{"compound": "Sn2Sb2Se5", "space_group": "Cm", "experiment": "Sn2Sb2Se5 (phase not stated): formation enthalpy = -338.6 kJ/mol (298 K, EMF)", "method": "WC", "enthalpy of formation [eV per atom]": -0.3}